DFT results

* Na2Li2NpO4 in C2/m: r2SCAN+U formation energy -2.43 eV/atom
* CsRbBr2 in P4/mmm, No. 123: DFT-HSE06 calculated electronic band gap 5.43 eV
* Fr3MnO4 in Imm2, No. 44: r2SCAN+U+rVV10 largest local spin moment inside an integration sphere 1.56 μ_B
* Na2LiNpCl8 in P2/m, 237Np Mössbauer spectrum: DFT-r2SCAN Np IS vs. NpAl2 -25 mm/s
* CsKAu2Se2 in Amm2, No. 38: r2SCAN+rVV10 formation energy -0.81 eV/atom
* Ca(HSeO4)2·H2O in P2_1/c, No. 14: r2SCAN+rVV10 11 component of the elastic stiffness tensor in Voigt notation 77.1 GPa, 12 component of the elastic stiffness tensor in Voigt notation 14.9 GPa, 13 component of the elastic stiffness tensor in Voigt notation 30.5 GPa, 22 component of the elastic stiffness tensor in Voigt notation 60.0 GPa, 23 component of the elastic stiffness tensor in Voigt notation 17.9 GPa, 33 component of the elastic stiffness tensor in Voigt notation 93.0 GPa
* La2Te in I4/mmm: r2SCAN+rVV10 mean La Bader volume 28.2 Å³, mean Te Bader volume 38.9 Å³
* LiGd3SiS7 in P6_3, No. 173: DFT-r2SCAN formation energy -1.90 eV/atom
* KGaSn2F8 in P-1: DFT-r2SCAN conduction-band density-of-states effective mass 1.1 m0, N_c at 300 K 2.8e+19 cm⁻³, spacing of the two lowest CBs 1.19 eV, effective mass of holes 1.9 m0, density-of-states mass m_d* for holes 3.5 m0, effective density of states for holes at T = 300 K 1.6e+20 cm⁻³
* Ag2MgPdF6 in C2/m: r2SCAN shifted to the HSE06 gap refractive index in the long-wavelength limit 1.76, clamped-ion dielectric permittivity ε(∞) 3.11, RI at 589 nm 1.81, birefringence in the long-wavelength limit 0.062, birefringence at 589 nm 0.087, reciprocal dispersive power 17
* calcium zinc oxysulfide (CaZnOS) in Cmc2_1, No. 36: DFT-r2SCAN m_e* 0.32 m0
* NbI2Br2Cl in P-1, No. 2: r2SCAN+rVV10 occupied Cl 3p band center relative to the valence band maximum -2.72 eV
* AgCuAl2S4 in I-42m, No. 121: DFT-r2SCAN average net Bader charge per Ag atom 0.41 e, average net Bader charge per Cu atom 0.54 e, average net Bader charge per Al atom 2.33 e, average net Bader charge per S atom -1.40 e
* rock-salt NdSe in Fm-3m: r2SCAN+rVV10 11 component of the elastic stiffness tensor in Voigt notation 209 GPa, 12 component of the elastic stiffness tensor in Voigt notation 19.3 GPa, 44 component of the elastic stiffness tensor in Voigt notation 13.3 GPa
* ScCr2HfS6 in R3, No. 146: DFT-r2SCAN magnetic moment on the scandium atom 0.05 μ_B, magnetic moment on the hafnium atom 0.05 μ_B
* RuO4 in P-43n: r2SCAN+rVV10 ∂E_g/∂p -81.9 meV/GPa, calculated bandgap volume deformation potential α_V 1.40 eV, calculated derivative of the smallest direct gap with respect to ln V 1.40 eV, inverse volume compressibility 17.1 GPa
* Sc4ZrPd5 in P4/mmm, No. 123: DFT-r2SCAN 11 component of the elastic stiffness tensor in Voigt notation 163 GPa, 12 component of the elastic stiffness tensor in Voigt notation 105 GPa, 13 component of the elastic stiffness tensor in Voigt notation 105 GPa, 33 component of the elastic stiffness tensor in Voigt notation 169 GPa, 44 component of the elastic stiffness tensor in Voigt notation 42.1 GPa, 66 component of the elastic stiffness tensor in Voigt notation 43.6 GPa
* K9Y3Si12O32F2 in P-1: r2SCAN shifted to the HSE06 gap refractive index for 589 nm light polarised at an angle of 27° to the b-axis 1.56, n(589 nm) at 24° from c 1.56, refractive index at 589 nm in a direction 23° from the a axis 1.57
* BaCaZn3 in Cmcm, No. 63: DFT-r2SCAN modulus of the calcium nuclear quadrupole coupling e²Qq/h 0.551 MHz, highest pure quadrupole resonance frequency of calcium 0.113 MHz
* AuAsTe2 in P4/mmm, No. 123: r2SCAN+rVV10 5s orbital population per Te atom (occupied states) 1.9, occupied Te 5s band centre relative to E_F -11.75 eV, 5p orbital population per Te atom (occupied states) 4.1, occupied Te 5p band centre relative to E_F -3.75 eV
* Ba2AgZn5 in Cmcm, No. 63: DFT-r2SCAN principal EFG component V_zz at the Ag site 12.8 ×10²¹ V/m², Ag-site field-gradient asymmetry parameter 0.51
* PdZr3S6 in R-3, No. 148: DFT-r2SCAN interband part of Im ε(ω) at a photon energy of 3 eV 7.5, interband part of Im ε(ω) at a photon energy of 5 eV 5.5
* microcline (KAlSi3O8): DFT-r2SCAN Pugh's ratio B/G 2.09, speed of sound (longitudinal) 6.44 km s⁻¹, S-wave velocity V_S 3.48 km s⁻¹, Debye sound velocity v_D 3.88 km s⁻¹, Θ_D 480 K, κ_L,min 1.3 W/(m·K); vs experiment: longitudinal speed of sound = 5.7 km/s (microcline, mean value for mineral), transverse speed of sound = 3260 m/s (microcline, isotropic average, natural mineral), Debye temperature = 551 K (microcline, from elastic constants)
* CsVAt3 in P63/mmc: r2SCAN+rVV10 average net Bader charge per Cs atom 0.82 e, average net Bader charge per V atom 1.10 e, average net Bader charge per At atom -0.64 e